Compound, Symmetry, System, Theory, Remark, Formation energy [eV]
ordered Si0.125Ge0.875, Cmm2, "neutral silicon self-interstitial, -1% biaxial (110) strain, 32-atom supercell, Si-rich conditions", DFT (PBE), doubtful: it includes the strain energy of another functional's geometry, 4.02
epsilon-Ti2N, -, "neutral nitrogen vacancy, 24-atom cell, N-rich growth conditions", DFT (r2SCAN), -, 4.59
ordered Ta0.5Nb0.5P, Imm2, "neutral phosphorus vacancy (next to 4 Nb and 2 Ta), 36-atom supercell, referenced to the pure elements", DFT (PBEsol), doubtful: it includes the strain energy of another functional's geometry, 4.56
AlGa2PAs2, P3m1, "neutral aluminum vacancy, 24-atom supercell, referenced to the pure elements", PET-OMat-S (machine-learned potential), -, 3.72
Hf6O, P-31c, "neutral hydrogen interstitial, 42-atom cell, Hf-rich growth conditions", PET-OMat-S (machine-learned potential), -, -0.41
ordered KBr0.5Cl0.5, P4/mmm, "neutral chlorine-on-bromine antisite, 32-atom supercell, referenced to the pure elements", DFT (PBEsol), -, -0.29
HfSeTe, -, "neutral selenium vacancy in a sheet, 36-atom supercell, referenced to the pure elements", DFT (PBEsol), -, 3.39
Cr2Nb2CN, P2_1/m, "neutral hydrogen interstitial, 24-atom supercell, referenced to the pure elements", r2SCAN+rVV10, doubtful: it includes the strain energy of another functional's geometry, 0.07
Al2SrB2O7, R32, "neutral boron vacancy, 36-atom supercell, referenced to the pure elements", DFT (PBEsol), -, 11.21
Ti2Y2GeSi, P4mm, "neutral silicon vacancy, 24-atom supercell, referenced to the pure elements", SevenNet-l3i5 (machine-learned potential), -, 3.03
Mo4S3Se3Te2, P3m1, "neutral selenium-on-sulfur antisite (site 1 of 3), 36-atom supercell, referenced to the pure elements", DFT-LDA, doubtful: it includes the strain energy of another functional's geometry, 0.50
rocksalt BaS, -, "neutral barium vacancy, 32-atom cell, Ba-rich growth conditions", PET-OMat-S (machine-learned potential), -, 6.61